With PBEsol ΔSCF on r2SCAN+rVV10 geometries, we obtain for a C atom (bonded to 2 H, N and C; C-N 1.46 Å, C-C 1.52 Å; one of 7 alike) of intact adsorbed Hf(NEt2)4 on F-terminated amorphous SiO2 (4.1 F nm⁻²) (adsorption density 0.69 nm⁻²) (remark: not checked against measurements; one small patch, and a learned potential made the glass; the surface is metastable, as it has a lower form) a core-level C 1s binding-energy shift (relative to C bonded to 2 H, N and C in gaseous Hf(NEt2)4, a mean over 8 such atoms) of 0.44 eV.